First-principles data

Calculations on Cu2SiS3 (space group #36) with PBEsol yield a volume of 17.1 Å^3/atom.
With r2SCAN, we obtain for intermetallic YScPd2 (space group #225) a volume of 19.7 Å^3/atom.
With PBEsol, we obtain for Cs4K4Te3Se (space group I4mm) a volume of 43.6 Å^3/atom.
Calculations on magnesium silver tin selenide (MgAg2SnSe4) (space group #121) with PBEsol yield a volume of 26.8 Å^3/atom.
With r2SCAN, we obtain for potassium sodium chromium hydride (K2NaCrH6) (space group #225) a volume of 13.3 Å^3/atom.
Calculations on half-Heusler VRuSb (space group #216) with r²SCAN+rVV10 yield a volume of 17.9 Å^3/atom.
Calculations on intermetallic Hf5W4 (space group #139) with r2SCAN yield a volume of 19.0 Å^3/atom.
With PBEsol, we obtain for hafnium tantalum nitride (HfTaN) (space group #129) a volume of 13.8 Å^3/atom.
Calculations on Mg4Zn2S4TeSe (space group #8) with r2SCAN yield a volume of 23.7 Å^3/atom.
With PBEsol, we obtain for Cu2HgSiTe3S (space group Cm) a volume of 25.0 Å^3/atom.
Calculations on nickel carbide (Ni3C) (space group #167) with r2SCAN yield a volume of 9.6 Å^3/atom.
With r2SCAN, we obtain for Fe4SiGe3 (space group #146) a volume of 12.3 Å^3/atom.
Calculations on scandium thallium indium selenide (Sc4Tl3InSe8) (space group #166) with PBEsol yield a volume of 24.8 Å^3/atom.
With PBEsol, we obtain for magnesium platinum silicide (Mg2Pt3Si) (space group #166) a volume of 15.9 Å^3/atom.
With PBEsol, we obtain for SnPb2Mg2Se2Te3 (space group #44) a volume of 28.1 Å^3/atom.
Calculations on hafnium tin sulfide (Hf3SnS8) (space group #10) with rVV10 yield a volume of 23.1 Å^3/atom.